DFT results

Calculations on FeCuAl (P4/nmm) (spins up-down-up-down) with SCAN+rVV10 yield a net magnetic moment μ of 0.00 μB/atom.
Calculations on Mn₂HgS₂Te (I-4m2) with HSE06 hybrid DFT (remark: not the ground state) yield a net magnetic moment μ of 1.67 μB/atom.
With HSEsol, we obtain for K₃CeP₂S₈ (P2₁/c) a net magnetic moment μ of 0.07 μB/atom.
With HSE06 hybrid DFT, we obtain for U₂PN₂ (P-3m1) a net magnetic moment μ of 0.60 μB/atom.
Calculations on CuMnS₂ (P6₃/mmc) (lattice parameters set to CuCoS₂ values) with vdW-DF yield a net magnetic moment μ of 0.50 μB/atom.
With HSE06 hybrid DFT, we obtain for Pb₄MnSe₂Te₃ (I4mm) (remark: not the ground state) a net magnetic moment μ of 0.50 μB/atom.
With GGA-PBEsol, we obtain for rosiaite-type NiSb2O6 (P-31m) (at 6 GPa) a net magnetic moment μ of 0.22 μB/atom.
Calculations on CrPt₃ (P6₃/mmc) (parallel magnetic moments) with OFR2 yield a net magnetic moment μ of 0.66 μB/atom. When CrPt3 (Cu3Au type, Pm-3m) is measured, the saturation moment per atom is 0.545 μB (0 K, ordered state).
Calculations on TiAlCu₃ (R-3m) (57% unlike-species pairs, R-3m ordering) with BEEF-vdW yield a net magnetic moment μ of 0.08 μB/atom.
With GGA-PBEsol, we obtain for WC-type VC a net magnetic moment μ of 0.28 μB/atom.
Calculations on MnGeSe₄ (P2/m) (AFM, alternating (010) planes) with v2-sregTM yield a net magnetic moment μ of 0.00 μB/atom.
Calculations on RuPt₄NiAl₄ (Amm2) with DFT-LDA yield a net magnetic moment μ of 0.00 μB/atom.